{"compound": "the fourth intermediate in the aqueous cleavage of the Ge-O bond of GeF3-OSiH3 (a cluster model of SiGe's oxide) by HF", "system": "3 further explicit waters, etchant at 1 mol/L, associative path; at this point: adduct", "method": "B3LYP-D4/C-PCM", "Ge-O distance (bond to the leaving group) [Å]": 2.064}
{"compound": "bare (110)-oriented tungsten surface", "system": "C atom (bonded to 3 H and C) of intact adsorbed HexSH, surface coverage 0.88 nm⁻²", "method": "RPBE ΔSCF on r2SCAN+rVV10 geometries", "remark": "its lab check passed, but had no case like this; at best metastable, as a reacted form is lower", "core-level C 1s binding energy (from the Fermi level, calibrated to one measured line) [eV]": 284.52}
{"compound": "pre-reaction complex of the gas-phase oxidative addition Ni(PF3)3 + NH3 → NiH(NH2)(PF3)3", "system": "2S+1 = 1", "method": "ωB97X-D3(BJ)", "entropy at 298 K and 1 bar relative to the separated reactants [J/(mol K)]": -148.7, "total Hirshfeld charge on the first reactant's atoms [e]": -0.26}
{"compound": "the aqueous equilibrium [Zn(NH3)3(H2O)3]²⁺ + NH3 ⇌ [Zn(NH3)4]²⁺ + 3 H2O", "method": "PBE0-D3(BJ)/SMD//B3LYP-D4 with 12 explicit outer waters", "remark": "the same calculation in ωB97M-V/SMD missed its lab check; the method's mean absolute error on like measurements is 2.2 log units", "log10 of the binding constant at 25 °C": 5.1}
{"compound": "amorphous InGaZnO4", "system": "Zn atom (bonded to 4 O; 2.98 Å from the defect) at an O vacancy holding one H (charge +1; as H on metal; the missing O was bonded to 1 In, 1 Ga and 1 Zn; nearest metals Ga at 1.7 Å, Zn at 2.1 Å, In at 2.3 Å, Zn at 2.8 Å and Zn at 3.0 Å)", "method": "LAK on r2SCAN geometries", "remark": "such values missed their lab check; a learned potential made the glass", "quadrupole coupling C_Q of ⁶⁷Zn [MHz]": 33.5}
{"compound": "non-crystalline In-Ga oxide of metal composition In:Ga = 1:2", "system": "Ga atom (neighbours O at 1.84, 1.85, 1.86 and 1.88 Å; nearest metal Ga at 2.87 Å; 2.15 Å from the defect) at an O vacancy (charge +2; the missing O was bonded to 4 Ga; nearest metals Ga at 2.1 Å, Ga at 2.1 Å, Ga at 2.1 Å, Ga at 2.2 Å and Ga at 3.3 Å)", "method": "LAK on r2SCAN geometries", "remark": "such values missed their lab check; a learned potential made the glass; the sign means little, as η is near 1", "quadrupole coupling C_Q of ⁷¹Ga [MHz]": -20.2, "field-gradient asymmetry η": 0.92}
{"compound": "bare Ru(0001)", "system": "full inhibitor layer of acetylacetone (enol) (bound by Hacac → C5H7O2* + ½ H2), 1.57 nm² cell, 2.5 molecules per nm²", "method": "r2SCAN+rVV10", "work function [eV]": 3.36}
{"compound": "amorphous In2O3", "system": "In atom (bonded to 6 O; 3.66 Å from the defect) at interstitial H (charge +1; as a hydroxyl; nearest metals In at 2.5 Å, In at 2.6 Å, In at 2.7 Å, In at 2.8 Å and In at 3.0 Å)", "method": "r2SCAN meta-GGA", "remark": "such values missed their lab check, which had only other elements; a learned potential made the glass; the sign means little, as η is near 1", "quadrupole coupling C_Q of ¹¹⁵In [MHz]": -160, "field-gradient asymmetry η": 0.94}
{"compound": "gaseous SiEt(NMe2)3", "system": "name: tris(dimethylamino)(ethyl)silane", "method": "ωB97X-D3(BJ)", "Si-C distance (center to ligand) [Å]": 1.875, "Si-N distance (center to ligand) [Å]": 1.728, "smallest C-Si-N angle [degrees]": 108, "largest C-Si-N angle [degrees]": 113, "smallest N-Si-N angle [degrees]": 105, "largest N-Si-N angle [degrees]": 117}
{"compound": "Mg/1H-WSe2 monolayer with one upper-face Se monovacancy (one Mg atom, no substrate)", "system": "adsorption from the upper side, 80 sheet atoms per supercell", "method": "HSE06+rVV10 on r2SCAN+rVV10 geometries", "highest filled level relative to the vacuum (on the atom's side) [eV]": -4.96, "lowest empty level relative to the vacuum (on the atom's side) [eV]": -3.69}
{"compound": "Ir(111), with a quarter layer of O in fcc hollows (2×2)", "system": "surface Ir atom (bonded to 9 Ir, and to F of the adsorbate; 1.2 Å below the adsorbate-free surface's top heavy atom) beside reacted CF (split into CO (with O from the slab, on Ir) and F (on Ir)), coverage 0.98 per nm²", "method": "r2SCAN on r2SCAN+rVV10 geometries", "remark": "other products may be lower", "Bader charge of Ir (ground state) [e]": 0.33, "Bader charge of Ir (with the core hole, counting its charge) [e]": 0.14}
{"compound": "amorphous In-Ga-Zn oxide (In:Ga:Zn = 3:2:1)", "system": "Ga atom (bonded to 4 O at 1.79 to 1.86 Å), defect-free, quenched sample 2", "method": "r2SCAN with semicore states", "remark": "such values missed their lab check; a learned potential made the glass; the sign means little, as η is near 1", "quadrupole coupling C_Q of ⁷¹Ga [MHz]": 14.6}
{"compound": "NiAs-type ScTe", "space_group": "P63/mmc", "system": "r2SCAN structure", "method": "LAK", "remark": "without dispersion, so weakly bound layers or chains may lie too far apart", "mean Fermi velocity [×10⁵ m/s]": 4.06}
{"compound": "Mo (110), bare", "system": "reaction AlEt3 → AlEt2* + Et* (AlEt3 = triethylaluminium) at a full inhibitor layer of aniline (bound by aniline → C6H6N* + ½ H2; 2.6 per nm²), less one molecule per cell,, 1.54 nm² surface unit cell", "method": "r2SCAN+rVV10", "remark": "not checked against measurements; an unconfirmed saddle", "transition-state energy (relative to the separated reactants) [eV]": -1.78, "activation barrier (from the adsorbed state) [eV]": 0.45, "shift of the transition-state energy by the inhibitor (inhibited less uninhibited surface, each at its best site) [eV]": 0.72}
{"compound": "rubidium–platinum neutral-atom pair in isolation", "system": "lowest-lying state found, measured from the free-atom dissociation limit", "method": "scalar-relativistic ωB97M-V", "remark": "not checked against measurements", "interaction energy (0.35 Å apart) [eV]": 9806.0, "interaction energy (0.4 Å apart) [eV]": 6757.4, "interaction energy (0.45 Å apart) [eV]": 4758.1, "interaction energy (0.5 Å apart) [eV]": 3376.6, "interaction energy (0.6 Å apart) [eV]": 1797.3, "interaction energy (0.7 Å apart) [eV]": 1037.9}
{"compound": "hydroxylated monoclinic HfO2(-111) with 2.3×10¹⁴ cm⁻² terminal and 2.3×10¹⁴ cm⁻² bridging OH groups", "system": "reaction O-MoF5* + H2O → O-MoF4(OH)* + HF (co-reactant's ligand exchange; following O-H* + MoF6 → O-MoF5* + HF; the grafted Mo is bonded to two O of the surface), surface cell area 1.31 nm²", "method": "transition-state theory on r2SCAN+rVV10", "remark": "this method missed its lab check on barriers; a higher saddle may lie on the way; the barrier may be largely the molecule's release from another site; the reference surface relaxed to a lower form", "log10 of the rate of crossing the barrier in s⁻¹ (from the gas at 1 Torr, per free site, 400 °C)": -2.1, "log10 of the rate constant of crossing the barrier in s⁻¹ (from the adsorbed state, 100 °C)": -12.7, "log10 of the rate constant of crossing the barrier in s⁻¹ (from the adsorbed state, 200 °C)": -7.3, "log10 of the rate constant of crossing the barrier in s⁻¹ (from the adsorbed state, 300 °C)": -3.8, "log10 of the rate constant of crossing the barrier in s⁻¹ (from the adsorbed state, 400 °C)": -1.3}
{"compound": "SiH2F2(ads) → SiH2F(ads) + F(ads) on Ni-terminated δ-Ni2Si(100) (axes b < a < c)", "method": "RPBE//rev-vdW-DF2", "remark": "it probably has a faster way to split", "activation barrier from the adsorbed reactant [eV]": 1.11, "energy of the transition state relative to the gas-phase reactant [eV]": -0.03}
{"compound": "chlorine–gallium neutral-atom pair in isolation", "system": "CM-frame energies, classical scattering off the repulsive wall of the lowest electronic state found", "method": "scalar-relativistic MP2", "remark": "not checked against measurements", "momentum-transfer cross section (at 100 eV) [Å²]": 3.34, "momentum-transfer cross section (at 300 eV) [Å²]": 1.94, "momentum-transfer cross section (at 1000 eV) [Å²]": 1.01, "momentum-transfer cross section (at 3000 eV) [Å²]": 0.482}
{"compound": "dissociation of aqueous CH6N⁺ into H⁺ and CH5N", "system": "ligand, in any protonation state: methylamine", "method": "PBE0-D3(BJ)/SMD//B3LYP-D4 with no outer waters and a literature proton hydration energy", "remark": "the same calculation in ωB97M-V/SMD missed its lab check; the method's mean absolute error on like measurements is 3.8 log units", "pKa at 25 °C": 10.2}
{"compound": "one Co atom on freestanding single-layer graphene hosting a DV(555-777) defect", "method": "rev-vdW-DF2 on r2SCAN+rVV10 geometries", "remark": "not checked against measurements", "barrier to pass through the sheet from where it lands [eV]": 1.69}
{"compound": "gas-phase reaction e + Co(O)H2 → CoH2⁺ + O + 2e with rearrangement of the fragment ion", "method": "ωB97M-V//ωB97X-D3(BJ)", "remark": "not checked against measurements; unsure, as CCSD(T) disagrees; the double hybrid and the other functionals disagree; a species has a lower, rearranged form; the neutral has a lower form", "thermochemical threshold energy at 0 K [eV]": 10.01}
{"compound": "regular-density glassy SiO2 (structure created by bond switching)", "system": "one H2O molecule, closest guest–host pair H···O at 1.60 Å, in one cell's bottleneck, bounded by a ring of 8 Si plus 8 O and centred 1.98 Å from the nearest atom of the glass without the guest", "method": "r2SCAN+rVV10", "remark": "the glass is a bond-switching model", "length of the hop over the barrier [Å]": 3.9, "largest net move of an atom of the glass in the hop over the barrier [Å]": 0.7, "barrier of that single hop from its shallower side (at coarser settings) [eV]": 0.43, "barrier of that single hop from its deeper side (at coarser settings) [eV]": 0.87}
{"compound": "zincite (zinc oxide)", "system": "P_O center, charge 0, spin 1/2, about C1 symmetry, nucleus: O with 4 Zn at 1.96 to 1.99 Å, 3.29 Å from the atom with the most spin", "method": "DD-PBE0 on HSE06 geometries", "isotropic ¹⁷O hyperfine coupling a [MHz]": -11.9, "axial ¹⁷O hyperfine coupling b (A∥ = a + 2b) [MHz]": -5.20, "quadrupole coupling eQVzz/h of ¹⁷O [MHz]": -0.60, "net spin on the atom (in its Voronoi cell) [electrons]": 0.030}
{"compound": "the gas-phase dissociative ionization e⁻ + InH2(OH) → InH2⁺ + OH + 2 e⁻", "method": "ωB97M-V//ωB97X-D3(BJ)", "remark": "not checked against measurements", "thermochemical threshold energy at 0 K [eV]": 10.59}